Simulation summary

vdW-DF-cx gives a 2D sheet of trigonal BiBr3 (P-31m, trigonal) (2 monolayers) an electron affinity of 4.38 eV. PET-OMat-S (machine-learned potential) predicts that monoclinic Hf2ZrCN2 (Pm, monoclinic) has a bulk modulus of 240 GPa. GGA-PBE predicts that wurtzite AlN(11-20) surface (P63mc, hexagonal) (9.4 Å thick film) has a mean distance to the nearest neighbour of 1.852 Å, a distance between the film's outermost nuclei of 7.804 Å and a shortest distance between two atoms of 1.796 Å. HSE06@PBE predicts that a 2D sheet of monoclinic Sn2S3Se (P21/m, monoclinic) (1 ML) has a calculated band gap of 1.85 eV. GGA-PBEsol predicts that 15R-ZnS(11-20) surface (R3m, rhombohedral) (7.6 Å thick film) has a mean distance to the nearest neighbour of 2.262 Å, a distance between the film's outermost nuclei of 6.038 Å and a shortest distance between two atoms of 2.237 Å. GGA-PBEsol predicts that a neutral C vacancy (next to 6 Ta) in TaNbCN (P3m1) (32-atom cell, from the pure elements) has a formation energy of 1.52 eV. GGA-PBEsol gives a neutral vacancy on the tin sublattice (site 1 of 3) in monoclinic Sn3Si7 (Cm, monoclinic) (30-site supercell) a calculated gap between filled and empty levels of 0.000 eV. GGA-PBE predicts that Mg2ZnCd3O6 (Cm) has a volume of 14.5 Å³ per atom. GGA-PBEsol predicts that cubic Sc4Al3Cu (Im-3m, cubic) (remark: doubtful: it includes the strain energy of another functional's geometry) has an energy of mixing from ScCu and ScAl in the Pm-3m structure of 21.00 meV/atom. MACE-MPA-0 (machine-learned potential) gives cubic RhAl3(111) surface (Pm-3m, cubic) (17.7 Å thick film) a surface energy of 0.84 J/m². GGA-PBE predicts that trigonal HfMoC(11-20) surface (P3m1, trigonal) (6.3 Å thick film) has a surface energy of 2.71 J/m². GGA-PBEsol predicts that the (100) surface of RbAuI3 (C2/m) (17.6 Å film) has a surface energy of 0.12 J/m². GGA-PBE predicts that monoclinic FeCo4(100) surface (C2/m, monoclinic) (7.1 Å thick film) has a magnetic moment of 1.90 μB per atom. GGA-PBEsol gives As substituting for S (next to 1 Cd and 3 Hg) in CdHgSTe (P3m1) (1 in 8) a lattice constant a of 4.354 Å, a lattice constant c of 14.46 Å, a mean distance from the doped site to its 4 nearest neighbours of 2.557 Å and a change in volume per atom of 0.312 %. GGA-PBEsol gives a phosphorus dopant on a silicon site (site 3 of 3) in trigonal Ge5Si3 (P3m1, trigonal) (site fraction 1/12) (remark: doubtful: it includes the strain energy of another functional's geometry) a substitution energy of 0.35 eV. HSE predicts that an arsenic dopant on a selenium site (next to 3 Sb) in a sheet of GeSb2Se4 (doped with 25% arsenic, biaxially strained in-plane by +2.4%) has a calculated gap between filled and empty levels of 0.000 eV.